Simulation summary

compound & system & method & remark & initial-state O 1s binding-energy shift (relative to its element's mean in the defect-free film) [eV] & initial-state O 1s binding-energy shift (relative to the same atom without the defect) [eV] \\
\hline
non-crystalline InGaZnO$_{4}$ & O atom (bonded to 1 Ga and 2 Zn; to 1 Ga and 3 Zn without the defect; 3.80 Å from the defect) at interstitial H (charge -1; as a hydroxyl; nearest metals Zn at 2.2 Å, Ga at 2.4 Å, Ga at 2.6 Å, In at 2.7 Å and Ga at 3.1 Å) & DFT (r2SCAN) & not checked against measurements; a learned potential made the glass; the structure isn't a minimum in HSE06; metals trap two of the electrons, and in HSE06 such forms are almost never as stable as charge +1; includes a lasting rearrangement of the glass; without the cell's charged background, about 0.2 eV higher per unit of positive charge; with the core hole its sign may differ & -0.47 & -0.65 \\